Calculated properties

r²SCAN gives vacancy-ordered double perovskite Cs2PtBr6(110) (15.6 Å film) a mean nearest-neighbour distance of 2.771 angstrom, a film thickness t from the outermost nuclear positions of 14.87 angstrom and a closest atom–atom distance of 2.480 angstrom.
r2SCAN+D3(BJ) gives a two-dimensional crystal of rhombohedral Bi2Se3 (1 layer) a mean nearest-neighbour distance of 2.894 angstrom, an out-of-plane distance between the outermost atoms of 7.005 angstrom and a lattice parameter a of 4.130 angstrom.
GGA-PBEsol predicts that rock-salt ZrN(001) [Fm-3m, #225] (18.2 Å film) has a mean nearest-neighbour distance of 2.241 angstrom, a film thickness t from the outermost nuclear positions of 16.06 angstrom and a closest atom–atom distance of 2.150 angstrom.
GGA-PBE predicts that IrNiGe2(100) [Pmn2_1, #31] (7.3 Å film) has a mean nearest-neighbour distance of 2.401 angstrom, a film thickness t from the outermost nuclear positions of 5.601 angstrom and a closest atom–atom distance of 2.357 angstrom.
GGA-PBEsol gives the (110) surface of RuO2 [Pa-3] (3.4 Å film) a mean nearest-neighbour distance of 1.875 angstrom, a film thickness t from the outermost nuclear positions of 2.825 angstrom and a closest atom–atom distance of 1.833 angstrom.
GGA-PBEsol predicts that orthorhombic PtSi(001) [Pnma, #62] (5.9 Å film) has a mean nearest-neighbour distance of 2.441 angstrom, a film thickness t from the outermost nuclear positions of 4.872 angstrom and a closest atom–atom distance of 2.430 angstrom.
GGA-PBE predicts that a two-dimensional crystal of ordered Ba0.5Sr0.5Bi2O4 has a mean nearest-neighbour distance of 2.156 angstrom, an out-of-plane distance between the outermost atoms of 6.559 angstrom, a lattice parameter a of 4.407 angstrom, a lattice constant b of 6.822 angstrom, a Sr–neighbour distance averaged over the 7 closest atoms of 2.694 angstrom and a Ba–neighbour distance averaged over the 7 closest atoms of 2.783 angstrom.
GGA-PBE predicts that Zn3SSeTe(11-20) [P3m1, #156] (6.1 Å film) has a mean nearest-neighbour distance of 2.405 angstrom, a film thickness t from the outermost nuclear positions of 4.822 angstrom and a closest atom–atom distance of 2.284 angstrom.
GGA-PBE gives ScVC2(11-20) [R-3m, #166] (9.2 Å film) a mean nearest-neighbour distance of 2.017 angstrom, a film thickness t from the outermost nuclear positions of 7.854 angstrom and a closest atom–atom distance of 1.897 angstrom.
GGA-PBE gives ScAu3(0001) [P6_3/mmc, #194] (7.2 Å film) a mean nearest-neighbour distance of 2.891 angstrom, a film thickness t from the outermost nuclear positions of 4.896 angstrom and a closest atom–atom distance of 2.809 angstrom.
GGA-PBEsol gives the (11-20) surface of IrCu [P-6m2] (5.3 Å film) a mean nearest-neighbour distance of 2.494 angstrom, a film thickness t from the outermost nuclear positions of 3.796 angstrom and a closest atom–atom distance of 2.452 angstrom.
GGA-PBEsol gives YSc4N5(110) [I4/mmm, #139] (6.9 Å film) a mean nearest-neighbour distance of 2.192 angstrom, a film thickness t from the outermost nuclear positions of 4.828 angstrom and a closest atom–atom distance of 2.152 angstrom.
GGA-PBEsol gives TeSe(110) [P4/mmm, #123] (11.5 Å film) a mean nearest-neighbour distance of 2.843 angstrom, a film thickness t from the outermost nuclear positions of 8.812 angstrom and a closest atom–atom distance of 2.806 angstrom.
GGA-PBEsol predicts that the (11-20) surface of Li2SbNbO6 [R-3] (7.7 Å film) has a mean nearest-neighbour distance of 1.911 angstrom, a film thickness t from the outermost nuclear positions of 7.035 angstrom and a closest atom–atom distance of 1.764 angstrom.
GGA-PBEsol gives a slab model of the (110) surface of CoAl (about 10 Å thick, with Pt for the outermost Al) a mean nearest-neighbour distance of 2.447 angstrom, an out-of-plane distance between the outermost atoms of 8.157 angstrom and a nearest-neighbour separation between a substitutional atom and the host film of 2.451 angstrom.
DFT-LDA gives MnP-type WP(100) (8.5 Å film) a mean nearest-neighbour distance of 2.421 angstrom, a film thickness t from the outermost nuclear positions of 7.366 angstrom and a closest atom–atom distance of 2.392 angstrom.